Relaxed structures from a DFT study of Mg on B's site next to a vacancy of N in BN (P63/mmc); at the measured lattice

They can include metastable forms, forms that only their symmetry keeps from distorting, and reference structures, such as a clean host or a free molecule. Many lattices were held, and may come from another functional. Learned potentials proposed many of the starting structures, and made any amorphous part.

A supercell with the defect (83 B, 1 Mg and 83 N atoms, charge -2), relaxed in r2SCAN:
167
Lattice="-8.764 6.5056 -6.661 -8.764 6.5056 6.661 8.764 6.5056 -6.661" pbc="T T T"
B 1.061 12.056 -11.759
N -1.313 13.933 -11.435
Mg -0.986 12.17 -10.74
B 0.029 11.552 -8.43
N -1.254 12.293 -8.419
B -6.258 9.397 -8.334
B -3.753 9.399 -8.328
B -1.244 9.395 -8.309
B 1.255 9.394 -8.308
B 3.757 9.398 -8.313
N -5.005 10.122 -8.329
N -2.501 10.121 -8.311
N 0.005 10.109 -8.286
N 2.508 10.12 -8.31
B -5.008 11.567 -8.312
B -2.513 11.564 -8.33
N -6.259 12.29 -8.322
N -3.757 12.292 -8.284
B -6.261 13.736 -8.315
B -3.758 13.738 -8.293
B -1.253 13.748 -8.327
N -5.009 14.46 -8.299
N -2.506 14.461 -8.276
B -5.011 15.907 -8.307
N -6.26 16.628 -8.313
N -7.647 7.168 -5.084
B -6.398 7.909 -5.056
N -8.81 9.493 -5.098
B -10.066 10.213 -5.061
B -7.569 10.186 -5.069
N -10.058 11.669 -5.053
B -10.017 14.643 -5.069
N -9.997 16.097 -5.092
B -8.631 16.949 -5.102
N -6.299 5.048 -5.02
N -3.807 5.085 -4.99
N -1.31 5.097 -4.994
N 1.183 5.11 -5.015
N 3.666 5.123 -5.036
B -5.091 5.793 -5.01
B -2.57 5.814 -4.994
B -0.064 5.827 -5.002
B 2.437 5.841 -5.018
N -5.092 7.244 -5.029
N -2.574 7.261 -5
N -0.064 7.274 -4.998
N 2.441 7.292 -4.994
B -8.849 8.022 -5.005
B -3.847 7.969 -5.011
B -1.322 7.986 -4.996
B 1.193 8.003 -4.994
B 3.71 8.018 -4.969
N -6.345 9.402 -5.044
N -3.827 9.419 -5.006
N -1.314 9.431 -4.992
N 1.194 9.449 -4.99
N 3.702 9.476 -4.995
B -5.092 10.128 -5.016
B -2.573 10.142 -4.993
B -0.06 10.16 -4.99
B 2.451 10.179 -4.996
N -7.558 11.641 -5.043
N -5.066 11.588 -5.002
N -2.556 11.588 -4.988
N -0.053 11.605 -4.991
B -6.306 12.346 -5.012
B -3.809 12.305 -4.986
B -1.304 12.318 -4.984
B -8.805 12.394 -5.049
N -3.787 13.749 -4.976
N -8.795 13.839 -5.047
N -6.29 13.787 -4.995
N -1.294 13.763 -4.984
B -5.031 14.482 -4.978
B -2.543 14.482 -4.977
B -7.538 14.556 -5.019
N -5 15.913 -4.972
N -7.499 15.978 -5.023
B -6.243 16.638 -5.002
B 4.949 5.834 -4.921
N 4.944 7.308 -4.906
B 6.221 8.05 -4.905
N 6.104 5.077 -4.822
B 0.002 2.888 -1.658
N -3.753 3.615 -1.658
N -1.25 3.614 -1.669
N 1.254 3.615 -1.678
B -6.253 5.063 -1.651
B -3.751 5.06 -1.667
B -1.249 5.059 -1.675
B 1.253 5.059 -1.673
N -5 5.786 -1.658
N -2.5 5.783 -1.679
N 0.002 5.782 -1.681
B -5.001 7.231 -1.668
B -2.499 7.23 -1.676
B 0.001 7.23 -1.67
N -6.253 7.955 -1.656
N -3.751 7.954 -1.677
N -1.249 7.951 -1.676
N 1.253 7.952 -1.664
B -8.761 9.397 -1.663
B -6.254 9.398 -1.67
B -3.749 9.401 -1.661
N -12.52 10.123 -1.651
N -10.014 10.12 -1.66
N -7.51 10.12 -1.67
N -5.005 10.122 -1.671
N 0.002 10.117 -1.654
B -15.026 11.57 -1.652
B -12.52 11.569 -1.667
B -10.014 11.566 -1.673
B -7.509 11.565 -1.673
B -5.002 11.567 -1.655
N -13.769 12.292 -1.672
N -11.266 12.289 -1.674
N -8.762 12.287 -1.672
N -6.257 12.288 -1.665
B -13.77 13.737 -1.673
B -11.265 13.735 -1.672
B -8.761 13.733 -1.664
B -6.256 13.733 -1.654
N -15.02 14.46 -1.677
N -12.516 14.46 -1.673
N -10.013 14.455 -1.654
B -2.502 2.889 -1.648
N -7.496 5.789 -1.623
B -7.502 7.227 -1.646
N -8.761 7.952 -1.643
B -11.269 9.401 -1.644
B -1.246 9.4 -1.644
B 1.249 9.401 -1.646
N -2.501 10.122 -1.648
B -2.496 11.568 -1.61
B 0.007 11.565 -1.567
N -3.753 12.29 -1.637
N -1.249 12.289 -1.6
B -3.752 13.734 -1.629
B -1.248 13.73 -1.608
N -7.509 14.453 -1.648
N -5.006 14.457 -1.645
N -2.501 14.457 -1.632
N -2.569 3.008 1.624
B -3.806 3.713 1.636
N -3.799 5.164 1.628
B -5.058 5.856 1.637
B -2.535 5.903 1.614
N -5.059 7.294 1.62
N -2.522 7.354 1.602
B -6.31 8.009 1.634
B -3.801 8.028 1.587
N -3.821 9.45 1.561
N -6.318 9.451 1.626
B -7.564 10.17 1.646
B -5.061 10.185 1.604
B -2.565 10.217 1.635
N -6.311 5.12 1.657
B -7.564 5.83 1.662
N -7.561 7.275 1.657
B -8.811 7.991 1.668
N -11.296 9.423 1.683
N -8.811 9.437 1.664
B -12.544 10.148 1.684
B -10.059 10.156 1.673
N -7.506 5.788 5.001
B -7.509 7.226 5.014
N -8.762 7.952 5.015
